DFT results

## InGaZnO4 with an amorphous structure, O atom (bonded to 1 In, 2 Ga and 1 Zn; 3.89 Å from the defect) at interstitial H (charge -1; as a hydroxyl; nearest metals Zn at 2.4 Å, Zn at 2.4 Å, Zn at 2.5 Å, In at 2.7 Å and Ga at 2.8 Å)
r2SCAN meta-GGA results
remark: such values missed their lab check; a learned potential made the glass; metals trap two of the electrons, and in HSE06 such forms are almost never as stable as charge +1; includes a lasting rearrangement of the glass
oxygen-17 quadrupolar coupling C_Q: 3.36 MHz
ηQ: 0.67